First-principles data

Compound; Symmetry; Case; Method; Electron effective mass m* [m_0]
SrSnZr2O6; R3, No. 146; at 4 GPa; HSE06 hybrid DFT; 0.74